Computed values

## BaPbHf2O6 in R3, temperature: 900, bands: hse06, doping: 19
Boltzmann transport at a constant relaxation time (r2SCAN's bands fitted to HSE06's, with spin-orbit coupling) results
S (p = 10¹⁹ cm⁻³, T = 900 K, constant τ): 594 μV/K
conductivity mass of holes (p = 10¹⁹ cm⁻³, T = 900 K): 1.54 m_e
Nv*K* for 10¹⁹ holes/cm³ at T = 900 K: 3.2
p-type PF_max (900 K, τ = 10 fs): 67.1 μW/(cm K²)
(S²σ)_max for hole doping along the highest-PF axis (CRTA, τ = 10 fs, T = 900 K): 69.7 μW/(cm K²)
thermoelectric power factor (PF) anisotropy ratio, best/worst axis, with hole doping optimised for the best axis (T = 900 K): 1.1

## Sr2Cu2ZrS5 in C2/m, temperature: 900, bands: hse06, doping: 19
Boltzmann transport at a constant relaxation time (r2SCAN's bands fitted to HSE06's, with spin-orbit coupling) results
S (p = 10¹⁹ cm⁻³, T = 900 K, constant τ): 503 μV/K
conductivity mass of holes (p = 10¹⁹ cm⁻³, T = 900 K): 1.11 m_e
Nv*K* for 10¹⁹ holes/cm³ at T = 900 K: 1.9
p-type PF_max (900 K, τ = 10 fs): 42.2 μW/(cm K²)
(S²σ)_max for hole doping along the highest-PF axis (CRTA, τ = 10 fs, T = 900 K): 60.1 μW/(cm K²)
thermoelectric power factor (PF) anisotropy ratio, best/worst axis, with hole doping optimised for the best axis (T = 900 K): 6.3

## Zn3Te2Se in Imm2, temperature: 900, bands: hse06, doping: 19
Boltzmann transport at a constant relaxation time (r2SCAN's bands fitted to HSE06's, with spin-orbit coupling) results
S (p = 10¹⁹ cm⁻³, T = 900 K, constant τ): 417 μV/K
conductivity mass of holes (p = 10¹⁹ cm⁻³, T = 900 K): 0.59 m_e
Nv*K* for 10¹⁹ holes/cm³ at T = 900 K: 1.8
p-type PF_max (900 K, τ = 10 fs): 35.8 μW/(cm K²)
(S²σ)_max for hole doping along the highest-PF axis (CRTA, τ = 10 fs, T = 900 K): 50.8 μW/(cm K²)
thermoelectric power factor (PF) anisotropy ratio, best/worst axis, with hole doping optimised for the best axis (T = 900 K): 2.1

## Ag2InGaSe4 in I-4, temperature: 900, bands: hse06, doping: 19
Boltzmann transport at a constant relaxation time (r2SCAN's bands fitted to HSE06's, with spin-orbit coupling) results
S (p = 10¹⁹ cm⁻³, T = 900 K, constant τ): 486 μV/K
conductivity mass of holes (p = 10¹⁹ cm⁻³, T = 900 K): 1.03 m_e
Nv*K* for 10¹⁹ holes/cm³ at T = 900 K: 1.7
p-type PF_max (900 K, τ = 10 fs): 39.8 μW/(cm K²)
(S²σ)_max for hole doping along the highest-PF axis (CRTA, τ = 10 fs, T = 900 K): 43.0 μW/(cm K²)
thermoelectric power factor (PF) anisotropy ratio, best/worst axis, with hole doping optimised for the best axis (T = 900 K): 1.1

## AgZnInSe3 in Cm, temperature: 900, bands: hse06, doping: 19
Boltzmann transport at a constant relaxation time (r2SCAN's bands fitted to HSE06's, with spin-orbit coupling) results
S (p = 10¹⁹ cm⁻³, T = 900 K, constant τ): 465 μV/K
conductivity mass of holes (p = 10¹⁹ cm⁻³, T = 900 K): 0.79 m_e
Nv*K* for 10¹⁹ holes/cm³ at T = 900 K: 2.0
p-type PF_max (900 K, τ = 10 fs): 31.2 μW/(cm K²)
(S²σ)_max for hole doping along the highest-PF axis (CRTA, τ = 10 fs, T = 900 K): 80.2 μW/(cm K²)
thermoelectric power factor (PF) anisotropy ratio, best/worst axis, with hole doping optimised for the best axis (T = 900 K): 33.0

## Zn2PbSiAs4 in I-4, temperature: 900, bands: hse06, doping: 19
Boltzmann transport at a constant relaxation time (r2SCAN's bands fitted to HSE06's, with spin-orbit coupling) results
S (p = 10¹⁹ cm⁻³, T = 900 K, constant τ): 395 μV/K
conductivity mass of holes (p = 10¹⁹ cm⁻³, T = 900 K): 0.49 m_e
Nv*K* for 10¹⁹ holes/cm³ at T = 900 K: 2.2
p-type PF_max (900 K, τ = 10 fs): 53.5 μW/(cm K²)
(S²σ)_max for hole doping along the highest-PF axis (CRTA, τ = 10 fs, T = 900 K): 53.7 μW/(cm K²)
thermoelectric power factor (PF) anisotropy ratio, best/worst axis, with hole doping optimised for the best axis (T = 900 K): 1.0

## AuScS2 in R-3m, temperature: 900, bands: hse06, doping: 19
Boltzmann transport at a constant relaxation time (r2SCAN's bands fitted to HSE06's, with spin-orbit coupling) results
S (p = 10¹⁹ cm⁻³, T = 900 K, constant τ): 369 μV/K
conductivity mass of holes (p = 10¹⁹ cm⁻³, T = 900 K): 0.56 m_e
Nv*K* for 10¹⁹ holes/cm³ at T = 900 K: 1.1
p-type PF_max (900 K, τ = 10 fs): 26.2 μW/(cm K²)
(S²σ)_max for hole doping along the highest-PF axis (CRTA, τ = 10 fs, T = 900 K): 35.3 μW/(cm K²)
thermoelectric power factor (PF) anisotropy ratio, best/worst axis, with hole doping optimised for the best axis (T = 900 K): 1.6